Calculated properties

AlRe₅WV₃ (P4mm, #99) by r²SCAN => crystal density 15.14 g/cm^3, formation energy ΔEcp relative to the most competing phases 37 meV atom⁻¹, cohesive energy Ec 6.65 eV per atom, Fermi-level density of states 0.55 per eV per atom